1. gaseous GaCl2(Me-amd), name: dichloro(N,N'-dimethylacetamidinato)gallium: binary-encounter-Bethe (BEB) theory on G0W0 levels//ωB97X-D3(BJ) (remark: this method missed its lab check) peak total electron-impact ionization cross section 24.3 Å²
2. gaseous InCpMe, name: (cyclopentadienyl)(methyl)indium: binary-encounter-Bethe (BEB) theory on G0W0 levels//ωB97X-D3(BJ) (remark: this method missed its lab check) peak total electron-impact ionization cross section 20.8 Å²
3. gaseous SnMe2(vinyl), name: dimethyl(vinyl)tin: binary-encounter-Bethe (BEB) theory on Hartree-Fock orbitals with an ωB97M-V threshold (remark: this method missed its lab check) peak total electron-impact ionization cross section 15.2 Å²
4. gaseous Ga(MeCp)Me2, name: dimethyl(methylcyclopentadienyl)gallium: binary-encounter-Bethe (BEB) theory on Hartree-Fock orbitals with an ωB97M-V threshold (remark: this method missed its lab check) peak total electron-impact ionization cross section 22.5 Å²